Computed values

Formula	Case	Method	Li-O bond length to the leaving ligand in the reactant [angstrom]	sum of Wiberg-Mayer bond orders to the leaving ligand	net Bader charge on the leaving group in the reactant [e]	De to unrelaxed fragments [kJ mol⁻¹]
gas-phase reaction Li(tfac) → Li + tfac	tfac: trifluoroacetylacetonato	PBE0-D3(BJ)	1.781	0.25	-0.92	540